DFT results

crystal & symmetry & system & theory & remark & E_form [eV] \\
\hline
SiGe & Pm & neutral Si vacancy (site 1 of 4), 32-atom cell, Ge-rich & DFT-PBE & - & 3.1 \\
Sn₃S₂Se & P3̄m1 & Seᵢ[0] center, 24-atom simulation cell, with respect to the elemental phases & DFT-r2SCAN & doubtful: it includes the strain energy of another functional's geometry & 3.5 \\
YSc₂AlN₄ & P2 & Al_Y[0] center (site 2 of 2), 32-atom simulation cell, with respect to the elemental phases & DFT-r2SCAN & doubtful: it includes the strain energy of another functional's geometry & 2.0 \\
Chevrel-phase Mo₆SnS₈ & - & Hᵢ[0] center, 30-atom simulation cell, with respect to the elemental phases & PET-MAD-S 1.6 (machine-learned potential) & - & 0.4 \\
CuPt-ordered GaP₀.₅As₀.₅ & - & P_Ga[0] center (next to 1 As and 3 P), 28-atom simulation cell, with respect to the elemental phases & AM05 & doubtful: it includes the strain energy of another functional's geometry & 2.5 \\
TiMo₂PtS₈ & P3m1 & Vac_S[0] center (site 6 of 8), 36-atom simulation cell, with respect to the elemental phases & PET-OMat-S (machine-learned potential) & doubtful: it includes the strain energy of another functional's geometry & 2.9 \\
Mg₂Zn₅O₇ & R3m & Vac_O[0] center (site 3 of 7), 42-atom simulation cell, with respect to the elemental phases & MACE-MPA-0 (machine-learned potential) & - & 4.3 \\
CaTaO₃ & Pm3̄m & Vac_Ca[0] center, 40-atom simulation cell, with respect to the elemental phases & DFT-PBE & doubtful & -0.2 \\
NbWS₃Te & P3m1 & Cuᵢ[0] center, 24-atom simulation cell, with respect to the elemental phases & DFT (LDA) & doubtful: it includes the strain energy of another functional's geometry & 0.5 \\
ScGa2AlN4 & P-42m & neutral Sc-on-Al antisite, 32-atom cell, from the pure elements & vdW-DF-cx & doubtful: it includes the strain energy of another functional's geometry & -0.3 \\
C15b HfNi₅ & - & Hf_Ni[0] center (16-fold site), 24-atom simulation cell, Ni-rich chemical potentials & DFT-PBEsol & - & 0.7 \\
Sc6InN7 & R-3m & neutral Sc vacancy (site 1 of 3), 42-atom cell, from the pure elements & PET-OMat-S (machine-learned potential) & - & 9.0 \\
HgZn₇S₆Te₂ & P3m1 & Vac_S[0] center (site 3 of 6), 48-atom simulation cell, with respect to the elemental phases & PET-OMAD-S (machine-learned potential) & - & 1.2 \\
Pt₂Ni₂GeSi₃ & Pm & Vac_Si[0] center (next to 2 Ni, 4 Pt and 2 Si), 32-atom simulation cell, with respect to the elemental phases & MACE-MPA-0 (machine-learned potential) & - & 1.6 \\
Cu₃Pt & Pm3̄m & Oᵢ[0] center, 32-atom simulation cell, Cu-rich chemical potentials & DFT-PBEsol & doubtful & 0.2 \\
Sn₂GeSSe₅ & P1 & Seᵢ[0] center, 36-atom simulation cell, with respect to the elemental phases & PBE+D3(BJ) & - & 0.7 \\
ordered Ge₀.₅Si₀.₅C & P6₃mc & Geᵢ[0] center, 32-atom simulation cell, with respect to the elemental phases & PW91 & doubtful: it includes the strain energy of another functional's geometry & 10.5 \\
HfTa₂C₃ & P3̄m1 & Vac_Ta[0] center (site 1 of 3), 48-atom simulation cell, with respect to the elemental phases & MS2 & doubtful: it includes the strain energy of another functional's geometry & 5.6 \\
In4PAs3 & R3m & neutral As vacancy (site 1 of 3), 32-atom cell, from the pure elements & PET-OMat-S (machine-learned potential) & - & 2.1 \\
TiGaCl₆ & - & Cl_Ga[0] center in a sheet, 32-atom simulation cell, with respect to the elemental phases & MACE-MPA-0+D3(BJ) (machine-learned potential) & - & 2.4 \\
ZnSnO₃ & R32 & Vac_O[0] center (site 1 of 2), 40-atom simulation cell, with respect to the elemental phases & PW91 & doubtful: it includes the strain energy of another functional's geometry & 2.9 \\
Hf₂ZrNb₂S₁₀ & P1 & Hf_Nb[0] center (site 1 of 2), 30-atom simulation cell, with respect to the elemental phases & DFT-PBEsol & doubtful: it includes the strain energy of another functional's geometry & -1.7 \\
Zn3SeTe2 & I-4m2 & neutral Te vacancy, 30-atom cell, from the pure elements & DFT (LDA) & doubtful: it includes the strain energy of another functional's geometry & 3.3 \\
Ba₂FeNbO₆ & P4/mmm & Feᵢ[0] center, 30-atom simulation cell, with respect to the elemental phases & DFT-PBEsol & not the ground state; doubtful & 4.1 \\